Computed values

## Zn4TeSe3 (R3m)
r²SCAN+rVV10 results
Wulff shape flatness: 1
average surface energy γ_avg of the Wulff particle: 0.48 J m⁻²
particle sphericity from the Wulff construction: 0.90